Simulation summary

Ru2Al3 (I4/mmm), Ge impurity, chemical potentials bounded by the elemental phases or spontaneous vacancy formation, competing compounds not considered by RPBE on r2SCAN geometries (remark: the same calculation in r2SCAN missed its lab check; this route is in doubt) => activation energy for Ru-vacancy-mediated diffusion at equilibrium under Ru-rich conditions, referenced to the most stable site 7.66 eV, Ru-rich equilibrium activation enthalpy of diffusion via V_Al, with its most stable site as the zero of energy 2.50 eV, Al-rich equilibrium activation enthalpy of diffusion via V_Ru, with its most stable site as the zero of energy 3.17 eV, activation energy for Al-vacancy-mediated diffusion at equilibrium under Al-rich conditions, referenced to the most stable site 3.62 eV
RuSi (Pm-3m), dissolved Pt, rich limits set by the pure elements or spontaneous vacancies, ignoring other compounds by PBEsol on r2SCAN geometries (remark: the same calculation in r2SCAN missed its lab check; may not be converged with the cell's size; this route is in doubt) => activation energy for Ru-vacancy-mediated diffusion at equilibrium under Ru-rich conditions, referenced to the most stable site 5.15 eV, Si-rich equilibrium activation enthalpy of diffusion via V_Ru, with its most stable site as the zero of energy 4.23 eV
RuTi (Pm-3m), Ca impurity, chemical potentials bounded by the elemental phases or spontaneous vacancy formation, competing compounds not considered by optB86b-vdW on r2SCAN geometries (remark: the same calculation in r2SCAN missed its lab check; may not be converged with the cell's size; this route is in doubt) => activation energy for Ru-vacancy-mediated diffusion at equilibrium under Ru-rich conditions, referenced to the most stable site 9.77 eV, Ru-rich equilibrium activation enthalpy of diffusion via V_Ti, with its most stable site as the zero of energy 4.54 eV, Ti-rich equilibrium activation enthalpy of diffusion via V_Ru, with its most stable site as the zero of energy 5.19 eV, activation energy for Ti-vacancy-mediated diffusion at equilibrium under Ti-rich conditions, referenced to the most stable site 6.07 eV
ruthenium monoaluminide (Pm-3m), In impurity, chemical potentials bounded by the elemental phases or spontaneous vacancy formation, competing compounds not considered by RPBE on r2SCAN geometries (remark: the same calculation in r2SCAN missed its lab check; this route is in doubt) => activation energy for Ru-vacancy-mediated diffusion at equilibrium under Ru-rich conditions, referenced to the most stable site 4.04 eV, Ru-rich equilibrium activation enthalpy of diffusion via V_Al, with its most stable site as the zero of energy 5.00 eV, Al-rich equilibrium activation enthalpy of diffusion via V_Ru, with its most stable site as the zero of energy 2.38 eV, activation energy for Al-vacancy-mediated diffusion at equilibrium under Al-rich conditions, referenced to the most stable site 8.41 eV